Calculations on titanium-site zirconium (Zr(Ti)) in rutile TiO2 with r²SCAN yield a Bader charge of the Zr atom in charge state 0 of 2.70 e.

With transition-state theory with Eckart tunneling on ωB97M-V//ωB97X-D3(BJ), we obtain for the gas-phase ligand exchange WOCl4 + SiH(CH3)3 → WH(O)Cl3 + SiCl(CH3)3 (remark: not checked against measurements) a log10 k_HPL at 100 °C (k in cm³/molecule/s) of -21.8, a log10 k_HPL at 200 °C (k in cm³/molecule/s) of -20.4, a log10 k_HPL at 300 °C (k in cm³/molecule/s) of -19.4 and a log10 k_HPL at 400 °C (k in cm³/molecule/s) of -18.7.

Calculations on Al on Si's site next to N on O's site in alpha-quartz SiO2 (space group P3221) (charge +1, spin 1/2, about C1 symmetry) with r2SCAN on HSE06 geometries yield a spin population summed over all Al atoms of 0.00 electrons, a spin population summed over all N atoms of 0.66 electrons, a spin population summed over all O atoms of 0.33 electrons and a spin population summed over all Si atoms of 0.01 electrons.

With rev-vdW-DF2//r2SCAN+rVV10, we obtain for the reaction H2O → OH* + H* (dissociative adsorption) on W(110) clean surface (1.13 nm² surface cell) (remark: not checked against measurements) an adsorption energy prior to reaction, negative for binding of -0.72 eV, a reaction energy relative to the separated reactants of -1.87 eV and a reaction energy at the most stable site found, from separated reactants to product of -2.01 eV.

Calculations on the aqueous cleavage of the Si-O bond of SiH-O at a corner of the cage Si4O6, whose other corners bear H (a cluster model of hydrogen silsesquioxane) by water (extra explicit H2O: 3, medium: pure water, mechanism: associative) with ωB97M-V/C-PCM//B3LYP-D4 (remark: this method missed its lab check) yield a ΔG of the reactant complex vs. separated reactants (25 °C) of 31.0 kJ mol⁻¹, a Gibbs energy change from the separated reactants to the first intermediate (adduct) at 25 °C of 27.7 kJ mol⁻¹, a ΔG of the second intermediate vs. separated reactants (adduct, 25 °C) of 65.6 kJ mol⁻¹ and a relative Gibbs energy of the post-reaction complex (25 °C, separated reactants as zero) of -53.0 kJ mol⁻¹.

With r²SCAN, we obtain for an O atom (neighbours Ga at 1.82 Å (which has 4 O), Ga at 1.89 Å (3 O), Zn at 1.99 Å (4 O); 2.87 Å from the defect) at an O vacancy holding one H (charge 0; as H on metal; the missing O was bonded to 2 Ga and 1 Zn; nearest metals Ga at 1.8 Å, Ga at 2.1 Å, Zn at 2.4 Å, Ga at 3.6 Å and Ga at 3.6 Å) in amorphous GaZnO_x (Ga/Zn = 2/1) (remark: not checked against measurements; a learned potential made the glass; it may ionize in a larger cell; this form is never the stable one in HSE06) an isotropic hyperfine interaction constant of the ¹⁷O nucleus of -126 MHz, an oxygen-17 principal hyperfine parameter A of smallest magnitude of -118 MHz, a principal value of A(¹⁷O) with the second-largest magnitude of -118 MHz and a ¹⁷O hyperfine principal value (largest in magnitude) of -140 MHz.

With B2GP-PLYP-D3(BJ)//ωB97X-D3(BJ), we obtain for the gas-phase dissociative electron attachment e⁻ + ZrCpMe2 → ZrMe2⁻ + Cp (remark: not checked against measurements; spin-contaminated) a thermochemical onset at 0 K of 4.12 eV.

Calculations on interstitial hydrogen in amorphous InGaZnO4 (hydrogen forming a hydroxyl on oxygen bound to In, Ga and In at 2.10, 2.22 and 2.28 Å, closest other O 1.63 Å from H, charge state -1) with r²SCAN (remark: a learned potential made the glass; this method's wavenumbers just missed their lab check) yield a harmonic O–H stretch wavenumber of 2817 cm⁻¹, a bond length d(O-H) of 1.011 Å and a QB(H) of 0.62 e.

Calculations on electron-attachment-induced NCO loss from gas-phase LaCl2(NCO) giving LaCl2⁻ with B2GP-PLYP-D3(BJ)//ωB97X-D3(BJ) (remark: not checked against measurements) yield a thermochemical onset at 0 K of 4.04 eV.

With rev-vdW-DF2, we obtain for HCp adsorbed on the ruthenium (0001) surface (remark: this method missed its lab check) a binding energy to the surface (negative if bound) of -2.37 eV and a reaction energy of formation from gaseous CH4 and gaseous H2 of 3.63 eV.

Calculations on an adlayer of CoCp on Co/Si-terminated CoSi2(110) (surface cell area 1.21 nm²) with RPBE//rev-vdW-DF2 (remark: not checked against measurements; lies above a mixture of thinner and denser layers in rev-vdW-DF2) yield an integral formation energy per adsorbate at 4.1 nm⁻², Co(s)/CH4(g)/H2(g) references of 7.00 eV.

With a collision-limit estimate on ωB97M-V//PBE0-D3(BJ), we obtain for the gas-phase reaction As(OH) → As + OH (remark: not checked against measurements) a log10 k∞ (s⁻¹), upper bound, 200 °C of -19.5, a log10 k∞ (s⁻¹), upper bound, 300 °C of -13.4 and a log10 k∞ (s⁻¹), upper bound, 400 °C of -9.2.

With LDA, we obtain for (La, H) co-doped anatase TiO2 (1 La_Ti + 1 H_i in 8 f.u.) (relaxed to zero stress, lowest-energy configuration sampled, SG P1, axes as in ideal anatase, a ≤ b) (remark: not checked against measurements; includes local shifts around the defects) a mean Ti polar displacement along the a axis of 0.036 Å, an average b-axis polar displacement of titanium atoms of 0.032 Å and a mean Ti polar displacement along the c axis of 0.060 Å.

With rev-vdW-DF2//r2SCAN+rVV10, we obtain for the reaction Zr* + 4 F* + CO(g) → Zr vacancy + ZrF4(CO)(g) at a top Zr atom (originally bonded to 6 F) on β-ZrF4(-111) (1.80 nm² cell) (remark: not checked against measurements) an overall energy of reaction per atom etched of 1.75 eV.

With optB88-vdW//rev-vdW-DF2, we obtain for the reaction Zn(C2H5)Cl* → Zn(C2H5)* + Cl* on Ir(111) (remark: this method puts whole depositions too far uphill; a bond is so stretched that an adsorbate may be little more than its pieces) an energy of reaction with all species adsorbed separately of -0.13 eV.

Calculations on Ni in place of one Pd atom 2.3 Å below the Pd(111) surface with rev-vdW-DF2 (remark: magnetic, but relaxed without spin) yield a Δz of Ni from the topmost clean-surface atoms (positive outward) of -2.29 Å, an off-centre displacement of the nickel atom of 0.03 Å, a nearest Ni–Pd separation of 2.70 Å, a partial charge on Ni from Bader analysis of 0.30 e and a maximum host-atom displacement of 0.08 Å.

Calculations on W on Si's site in ZrSi2 (space group Cmcm) (the 4c Si site whose nearest neighbor is Si at 2.60 Å) with r2SCAN + defect scattering theory (remark: not checked against measurements) yield a Δρ0,avg/c in the dilute limit of 125 μΩ cm per at.%, a Δρ0,a/c in the dilute limit of 78.8 μΩ cm per at.%, a specific residual resistivity along the b axis (dilute limit) of 232 μΩ cm per at.% and a c-axis residual resistivity per atomic percent in the dilute limit of 65.3 μΩ cm per at.%.

With LC-ωPBE-D3(BJ)/SMD//B3LYP-D4, we obtain for hydrolytic Ge–Ge scission of GeH(SiH3)2-GeH3, a cluster model for SiGe, in water (direct mechanism in pure water, no adduct, 3 extra explicit H2O) (remark: this method missed its lab check; in ωB97M-V/SMD it lies below a neighboring minimum, so is no barrier from that side) a TS2 free energy referenced to the free reactants (H-transfer step, T = 25 °C) of 168.5 kJ mol⁻¹.

With rev-vdW-DF2//PBE0-D3(BJ), we obtain for the gas-phase reaction Mo(C6H6)(CO)3 → Mo(CO)3 + C6H6 (remark: not checked against measurements) a reaction enthalpy ΔrH at T = 298 K of 243.6 kJ mol⁻¹.

With r2SCAN + Landauer transport, we obtain for a twinned bicrystal of MnP-type NiSi with carbon in the interstices of its (110) twin boundary (GB solute coverage = 2.94 atoms nm⁻²) (remark: this method missed its lab check on pure metals' clean boundaries) a ΔRA relative to the clean boundary of 1.19 fΩ m², an ASR (area-specific resistance) of 2.36 fΩ m², an average probability of electron reflection of 58.8 % and a Landauer conductance per unit cross-sectional area of 0.2493 ×10¹⁵ S/m².

Calculations on *CCCHCHCC → *CCCHCCC + *H on the Al/Ir-terminated IrAl(110) facet with RPBE//rev-vdW-DF2 (remark: not checked against measurements) yield an energy of reaction with all species adsorbed separately of 0.93 eV.

Calculations on the reaction O-H* + Ru(EtCp)2 → O-Ru(EtCp)* + EtCpH (Ru(EtCp)2 = bis(ethylcyclopentadienyl)ruthenium) on w-CoO(0001) with a bridging OH density of 5.7 × 10¹⁴ cm⁻² (Co native oxide model) (supercell area 1.40 nm², p_gas = 10 Pa) with transition-state theory on HSE06-D3(BJ)//r2SCAN+rVV10 (remark: r2SCAN+rVV10 missed its lab check on sticking probabilities) yield a lg(k/s⁻¹) for the reaction starting from the adsorbed state, 250 °C of -6.8.

With r2SCAN on r2SCAN+rVV10 geometries, we obtain for the reaction Mg-O + H2O → Mg-OH + H-O of one molecule with one Mg-O bond in CaMgSi2O6 in the amorphous state (at one 1.97 Å bond picked as typical, with the attacked Mg bonded to 6 O, and the leaving O to 1 Si, 1 Mg and 1 Ca at angles of 101° and 129° to the bond) (remark: not checked against measurements; a learned potential made the glass; other bonds change too; the search is unsure in glasses with a metal) an energy of the pre-reaction complex relative to the gas-phase molecule and the bare glass of -0.85 eV.

Calculations on the initial uptake of bis(acetylacetonato)dioxomolybdenum with no inhibitor on amorphous MoO3 with 4.1 OH per nm² (a model of molybdenum's native oxide) versus amorphous Si3N4 with 4.3 NH2 and 4.3 NH per nm² (precursor at 10 Pa) with transition-state theory on r2SCAN+rVV10 (no better than guessing on published processes) (remark: this method missed its lab check on sticking probabilities; first steps on ideal surfaces, not a film's selectivity; one patch of a glass that a learned potential made; the slab has a lower form; this approach missed its lab check on selectivity; uptake on Si3N4 may be too low; uptake on oxidised Mo is rough) yield a decimal log of the ratio of uptake rates on oxidized Mo and on Si3N4 at 150 °C of 1.2.

With scalar-relativistic Hartree-Fock, we obtain for an isolated system of one neutral oxygen atom and one neutral tungsten atom (lowest-lying state found, measured from the free-atom dissociation limit) (remark: not checked against measurements; lacks spin-orbit coupling, which matters here) an interatomic potential energy U(r) at r = 1.4 Å of 1.096 eV and an interatomic potential energy U(r) at r = 1.5 Å of -1.151 eV.

Calculations on the gas-phase dissociative ionization e⁻ + CH2FO → HCOF + H⁺ + 2 e⁻ (parent molecule: fluoromethoxy radical) with B2GP-PLYP-D3(BJ)//ωB97X-D3(BJ) (remark: not checked against measurements) yield a thermochemical onset at 0 K of 13.91 eV.

With r2SCAN+rVV10, we obtain for the reaction HfCl4 → HfCl3* + Cl* at a full inhibitor layer of butanethiol (bound by BuSH + OH* → C4H9S* + H2O; 3.3 per nm²) on amorphous HfO2 surface with an OH density of 6.7 nm⁻² (1.19 nm² supercell) (remark: an unconfirmed saddle; one patch of a glass that a learned potential made) a reacting Hf-O distance at the transition state of 2.23 Å, a shorter reacting Cl-Hf distance at the transition state of 2.82 Å and a longer reacting Cl-Hf distance at the transition state of 3.59 Å.

With dielectric-dependent r2SCAN hybrid on r2SCAN geometries, we obtain for O on N's site at the threading screw (c-type) dislocation in GaN (space group P63mc) (Burgers vector [0001], line along [0001], lowest core structure found, one defect per 10.4 Å of line) (remark: the same calculation in r2SCAN missed its lab check in Si) a defect–dislocation interaction energy at defect charge q = +1, with attraction counted as positive of 1.32 eV.

Calculations on an isolated pair of neutral Al and Ta atoms (lowest electronic state found, relative to the separate atoms) with scalar-relativistic r2SCAN (remark: not checked against measurements; lacks spin-orbit coupling, which matters here) yield an interatomic potential energy U(r) at r = 1.5 Å of 13.11 eV, an interatomic potential energy U(r) at r = 1.6 Å of 8.413 eV, an interatomic potential energy U(r) at r = 1.8 Å of 2.979 eV, an interatomic potential energy U(r) at r = 2 Å of 0.070 eV, an interatomic potential energy U(r) at r = 2.2 Å of -1.370 eV and an interatomic potential energy U(r) at r = 2.4 Å of -1.986 eV.

Calculations on a Ga atom (with a share of the trapped electrons; neighbours O at 1.85 and 1.92 Å; H at 1.63 Å; nearest metal Ga at 2.48 Å; 1.35 Å from the defect) at an O vacancy holding one H (charge -1; as H on metal; the missing O was bonded to 3 Ga; nearest metals Ga at 1.3 Å, Ga at 2.0 Å, Ga at 2.4 Å, Ga at 3.0 Å and Ga at 3.5 Å) in amorphous Ga-Zn oxide (Ga:Zn = 5:1) with r²SCAN (remark: such values missed their lab check; a learned potential made the glass; metals trap two of the electrons, and in HSE06 such forms are almost never as stable as charge +1; the sign means little, as η is near 1) yield a NQCC C_Q for Ga-71 of 16.8 MHz and a quadrupolar asymmetry parameter ηQ of 0.84.

Calculations on Co/Si-terminated CoSi(100) with adsorbed CH3C with rev-vdW-DF2 yield a net Bader charge of the adsorbate of -1.52 e, a work function shift on adsorption at 1 adsorbate per 1.17 nm² of -0.21 eV and a wavenumber of the stiffest harmonic adsorbate mode of 2977 cm⁻¹.

Calculations on CuAu-type NbIr with HSE (remark: not checked against measurements; the lattice has imaginary phonons at 295 K in one or more functionals) yield a G/A (ballistic) across (001) of 1.09 ×10¹⁵ S/m², a G/A (ballistic) across (100) of 1.16 ×10¹⁵ S/m², a G/A (ballistic) across (110) of 1.29 ×10¹⁵ S/m², a G/A (ballistic) across (101) of 1.25 ×10¹⁵ S/m², a G/A (ballistic) across (111) of 1.30 ×10¹⁵ S/m² and a ballistic conductance per area, mean over all planes of 1.25 ×10¹⁵ S/m².